## C1 O6 Si2 (space group C2)
MACE-MPA-0 (machine-learned potential) results
average volume per atom: 10.7 Å3/atom

## ordered Mg2Sn0.5Si0.5O4 (space group P3m1), [0001] axis strained uniaxially by +1%
PBEsol results
effective mass of electrons: 0.41 m_e

## Au1 Cu3 Sn4 (space group C2)
r2SCAN results
heat of formation: -0.03 eV/atom

## cubic MgO2, (110) in-plane biaxial strain of +0.5%
LDA results
E(ε) − E(0): 0.299 meV per atom
mean biaxial stress (tension positive): 1.513 GPa

## ordered InSe0.5S0.5, nanosheet
r2SCAN results
remark: doubtful
conduction band minimum below the vacuum level: 4.42 eV

## Au1 Ba2 S4 Sb1 (space group Pmmm)
PBEsol results
remark: doubtful
c: 9.894 angstrom

## Al1 Ba4 Sn3 (space group Pmm2), (001) in-plane biaxial strain of +2.4%
PBE results
longest Sn–neighbour distance in the first coordination sphere: 3.020 angstrom
out-of-plane strain ε_⊥ for the (001) orientation: -1.633 %

## Ga1 P1 (space group P63/mmc)
GFN1-xTB (tight binding) results
relative energy vs. the sphalerite-type polymorph: 405.5 meV per atom

## La3 O6 Sc1 (space group R3)
PBE0 results
calculated bandgap energy: 5.80 eV

## Al2Cu (space group C2/m)
PBE results
remark: doubtful: it includes the strain energy of another functional's geometry
heat of formation: -0.07 eV/atom
measured: Al2Cu (I4/mcm): formation enthalpy = -9.75 kcal/mol, or -0.141 eV/atom (298 K)

## ordered Ga0.75Al0.25As (space group I-42m)
rev-vdW-DF2 results
average volume per atom: 23.7 Å3/atom

## Cs2Sn2Cl3I3 (space group P-4m2)
PBE results
lowest optical-branch frequency at the BZ center (negative for an imaginary mode): -132.4 cm-1